Computed values

At the MACE-MPA-0 (machine-learned potential) level, Sr2BiI (space group R-3m, #166) shows a bulk modulus of 18 GPa.
According to DFT (PBEsol), CdAs2 (space group I4122, #98) (biaxial ε_∥ = +0.8%, (100) plane) has a calculated smallest direct gap of 0.793 eV.
At the hybrid DFT (HSE06) level, LiFeHfSnO6 (space group R3, #146) (remark: not the ground state) shows a net moment of 0.50 μB/atom.
At the DFT (PBEsol) level, CdZnSSe (space group R3m) (+1.12% shear strain between [1-100] and [0001]) shows a hole mass (harmonic mean over directions) of 0.275 m_e, an energy relative to the unstrained cell of 0.157 meV/atom and a shear stress of 0.194 GPa.
At the DFT (PBEsol) level, La3HfN2 (space group I4/mmm) shows a calculated band gap of 0.00 eV.
According to MACE-MPA-0 (machine-learned potential), NbMnRuGa (space group F-43m, #216) has a longitudinal speed of sound in a polycrystal of 6.246 km/s, a transverse speed of sound in a polycrystal of 3.410 km/s and an elastic Debye temperature of 464.2 K.
Experimentally, Sr2Nb2O7 (Cmc21) has a refractive index of 2.06 (at 589 nm, least principal value). At the G0W0+BSE level, Sr2Nb2O7 (space group C2/m, #12) shows a binding energy of the lowest direct exciton of 1.865 eV, an energy of the lowest bright exciton of 5.094 eV and a refractive index at 589 nm with excitons of 1.810.
According to PET-OMat-S (machine-learned potential), Ba2IrO4 (space group I4/mmm, #139) (biaxial ε_∥ = +2%, (001) plane) has an energy relative to the unstrained cell of 7.908 meV/atom and a mean in-plane stress, positive in tension of 3.707 GPa.
According to vdW-DF2, LaH2I (space group R-3m, #166) (remark: without LO-TO splitting) has a top optical phonon of 1013 cm-1.
According to HSE06+D3, HfSe2I2 (space group P-1) has a volume of 32.7 Å³/atom.
At the WC level, Ca3Ag2Sn (space group P4/mmm, #123) shows a density of states within about 0.2 eV of the Fermi level of 0.539 states/eV per atom.
At the vdW-DF-cx level, CrCo7 (space group P4/mmm) (+3% biaxial strain in the (001) plane) (remark: doubtful) shows a net moment of 0.94 μB/atom.